First-principles data

Q: What does DFT-r2SCAN give for B2PS (P-3m1, trigonal)?
A: The net magnetic moment is 0.0 μB per atom.

Q: What does strained cells' levels (r2SCAN, without spin-orbit coupling) give for the osmium silicide OsSi2 (Cmce, orthorhombic) (temperature: 900, bands: hse06, carriers: electrons, doping: 19)?
A: The electrons' deformation potential is 6.7 eV.

Task: estimate the DFT-r2SCAN result for LiWSbO6 (Pbcn).
Answer: formation energy -2.0 eV per atom

Task: estimate the r2SCAN+rVV10 result for the tungsten antimonide W3Sb (Pm-3n, cubic).
Answer: density 16.86 g/cm³, cohesive energy 6.48 eV/atom and states at Fermi level 0.561 per eV per atom

Q: What does DFT-PBEsol give for intermetallic LuScPd4Ag4 (Amm2, orthorhombic)?
A: The computed band gap is 0.0 eV.

Task: estimate the an optimally tuned hybrid (PBE-based) result for CaB2O4-I.
Answer: computed excess of the least direct gap over the band gap, by the optimally tuned hybrid 0.12 eV, tuned share of exact exchange at short range 36.6 % and spread of the Wannier function that it's tuned on 1.01 Å²

Q: What does DFT-r2SCAN give for the calcium magnesium tin oxide CaMgSnO4 (P21/c, monoclinic)?
A: The bulk modulus is 150 GPa.

Task: estimate the DFT-r2SCAN result for LiBeSc2Ti4N7 (R3m, rhombohedral).
Answer: logarithmic mean energy of the phonons that couple in r2SCAN 32.8 meV, London penetration depth without defects in r2SCAN 66 nm, coherence length without defects in r2SCAN 34 nm, spread of the superconducting gap over the Fermi surface in r2SCAN 29 % and product of λ and the phonons' mean square energy in r2SCAN 1217 meV²

Task: estimate the DFT-PBEsol result for the (112) surface of Ta5VRe4 (P4/mmm).
Answer: work function 4.1 eV

Q: What does Meep, on r2SCAN with the gap of G0W0@r2SCAN give for BaBiO2I (Pnma, orthorhombic) (gap: G0W0, wavelength: 193, period: 100, width: 30, height: 150)?
A: The wire-grid extinction ratio at 193 nm is 37.4 dB and the wire-grid transmittance at 193 nm is 21 %.

Task: estimate the DFT-PBEsol result for the (102) surface of platinum silicide Pt5Si3 (Amm2, orthorhombic).
Answer: surface energy 1.5 J/m²

Q: What does DFT-r2SCAN give for the (110) surface of vanadium manganese cobalt germanide VMn2Co3Ge3 (Pnma, orthorhombic)?
A: The surface energy is 1.8 J/m².

Q: What does DFT-HSE06 give for the barium ytterbium cobalt nitride Ba3Yb2Co2N4 (Pccn, orthorhombic)?
A: The computed band gap is 0.0 eV.

Q: What does DFT-r2SCAN give for the (133) surface of neodymium molybdenum chromium boride Nd3MoCr2B12 (C2/m, monoclinic)?
A: The work function is 3.7 eV.

Task: estimate the DFT-r2SCAN result for CuBS2 (R3c, rhombohedral).
Answer: net magnetic moment 0.0 μB per atom

Q: What does r2SCAN+U give for the magnesium nickel oxide MgNi3O7 (R-3, rhombohedral)?
A: The bulk modulus is 114 GPa.